DFT results

revPBE gives Sn2LaTaO6 (space group C2/m) (remark: doubtful) a harmonic average of the effective mass of holes over crystal directions of 1.051 m0.
PBEsol gives monoclinic CoNi₃Ge₄ (space group Pm) a V/N of 13.0 Å3/atom.